LiNbMoB6 (P6_3/mmc, no. 194) | DFT-r2SCAN | density 5.56 g/cm³ | energy above competing phases -77 meV/atom | cohesive energy 6.25 eV/atom | states at Fermi level 0.06 per eV per atom